When ordered Sn-for-In substitution (1 per 8 In sites) in InP in #216 (neutral In7SnP8 supercell, space group F-43m) is calculated with r²SCAN (remark: good to about 1 Å³), the volume change per Sn atom relative to the pure host is 7.6 Å^3.